With DFT-PBEsol, we obtain for SrMg3SnN4 in Cm (remark: doubtful) a one-third of the trace of the high-frequency dielectric tensor of 6.540 and a directionally averaged long-wavelength refractive index of 2.557.
Calculations on VSe in P63/mmc with DFT-r2SCAN (remark: not the ground state) yield a length of lattice vector a of 3.789 angstrom, a cell length c of 6.199 angstrom, a calculated density of 5.598 g/cm^3, a mean nearest-neighbour distance of 2.681 angstrom, a min. Se–1NN distance of 2.681 angstrom and a maximum first-shell bond length around selenium of 2.681 angstrom. In the lab, it shows a = 3.58, c = 5.98 Å (NiAs type).
Calculations on BaMn<sub>2</sub>P<sub>2</sub> in P-3m1, #164 with PBEsol+DMFT yield a largest persistent d-electron local moment in the paramagnet of 2.040 Bohr magnetons and a maximum equal-time d-shell moment of 2.691 Bohr magnetons.
Calculations on CaHf<sub>2</sub>O<sub>6</sub>Sr in Imm2, #44 with DFT-PBEsol (remark: without LO-TO splitting) yield a maximum zone-center phonon frequency (no LO-TO splitting) of 802 cm^-1.
Calculations on MgHfO3 in Cmcm with DFT-PBEsol yield a CBM effective mass of 0.75 m_0.
Calculations on Cu<sub>2</sub>PtZr in Cmcm, #63 with SOGGA yield a calculated band gap of 0.0 eV.
With DFT-PBEsol, we obtain for CdO<sub>6</sub>Ra<sub>2</sub>Se in Fm-3m, #225 a G<sub>VRH</sub> of 57.14 GPa, a Young's modulus (Voigt–Reuss–Hill average) of 147.7 GPa, a C11 of 179.3 GPa, a C12 of 88.50 GPa, a C44 of 66.62 GPa and a ν<sub>H</sub> of 0.293.
Calculations on MnO<sub>4</sub>W in P-1, #2 with BEEF-vdW (remark: not the ground state) yield a maximum site-projected spin moment of 4.433 Bohr magnetons. As measured, MnO4W (P2/c) has an ordered moment of 4.42 μB (for Mn).
Calculations on GeTaTi in I4/mmm, #139 with DFT-HSE06 yield a softest optical mode frequency at q = 0 (negative if unstable) of 76.75 cm^-1.
With DFT-PBEsol, we obtain for SrCu2Al in R-3m a bulk modulus of 58 GPa.
With DFT (LDA), we obtain for Ag2In2Zr2Te5Se in Pm (remark: doubtful: it includes the strain energy of another functional's geometry) an excess enthalpy over a mechanical mixture of P21/m AgInZrTe<sub>3</sub> and P21/m AgInZrSe<sub>3</sub> of 4.631 meV/atom.
Calculations on Ba<sub>2</sub>BiCs<sub>2</sub>Sb in P-4m2, #115 with PET-MAD-S 1.6 (machine-learned potential) yield a G<sub>VRH</sub> of 7.35 GPa, a Young's modulus (Voigt–Reuss–Hill average) of 19.17 GPa, a C11 of 25.54 GPa, a C12 of 14.50 GPa, a C13 of 8.77 GPa and a C33 of 31.49 GPa.
With DFT-PBEsol, we obtain for AlSr in Cmcm, #63 (remark: without LO-TO splitting) a maximum zone-center phonon frequency (no LO-TO splitting) of 309 cm^-1.
With AFQMC, we obtain for BLiS<sub>2</sub> in I-42d, #122 an energy of cohesion of 4.381 eV/atom.
With SCAN, we obtain for AsNaSe<sub>3</sub> in C2/m, #12 (remark: doubtful: it includes the strain energy of another functional's geometry) an enthalpy of formation of -0.4 eV/atom.
With DFT-PBEsol, we obtain for BaCa3S4 in Cmmm a calculated band gap of 2.0 eV.